Simulation summary

Formula	Symmetry	Functional	Remark	Result
Hf2Zr2O	#123	HSE	-	E_form -1.10 eV per atom
Mn4InAl	#65	HSE	doubtful: it relaxed to a cell whose proportions differ from the given one's by over 8%	computed E_gap 0.00 eV
MgScAu2Si2	P-6m2	DFT-LDA	-	volume 16.8 Å^3/atom
C2GeSi5	#25	HSE	-	E_form 0.21 eV per atom